With HSE06 on r2SCAN geometries, we obtain for an O atom (bonded to 1 In, 1 Ga and 1 Zn; 2.78 Å from the defect) at interstitial H (charge -1; as a hydroxyl; nearest metals Ga at 2.5 Å, In at 2.7 Å, In at 2.9 Å, In at 2.9 Å and Zn at 3.0 Å) in amorphous InGaZnO4 (a-InGaZnO4) (remark: such values missed their lab check; a learned potential made the glass; it may ionize in a larger cell; metals trap two of the electrons, and in HSE06 such forms are almost never as stable as charge +1; includes a lasting rearrangement of the glass) a nuclear quadrupole coupling constant C_Q of ¹⁷O of 4.88 MHz.